1. rubidium platinum telluride (Rb2PtTe2) (Immm): r2SCAN+rVV10 (remark: without LO-TO splitting) highest Γ-point phonon frequency 181 1/cm
2. Ag2SiP2 (I-42d): r²SCAN average LO phonon energy 39 meV
3. platinum ruthenium oxide (PtRu2O6) (P-3m1): r²SCAN single-axis rms displacement u_rms (Pt, 298 K) 0.048 angstrom, single-axis rms displacement u_rms (Ru, 298 K) 0.051 angstrom, single-axis rms displacement u_rms (O, 298 K) 0.068 angstrom
4. zincochromite (zinc chromite), calculated at 300 K: r2SCAN+U heat-carrier mean free path (median) 250 nm, median group speed of heat-conducting phonon modes 3.8 km/s, median relaxation time of heat-carrying phonons 57 ps